Computed values

one-shot HSE06 on r²SCAN+rVV10 orbitals and geometries predicts that a free-standing rutile (P42/mnm) TiO₂(110) slab with 6 cation layers (2×1 cell, bare, doped with 2 Dy for Ti and 1 O vacancy per 38 Å² cell, dopants in the outermost cation layer) (remark: the same calculation in r2SCAN+rVV10 missed its lab check; includes a lasting rearrangement of the host) has a segregation energy from the film's middle (negative if favorable) of -0.370 eV per Dy.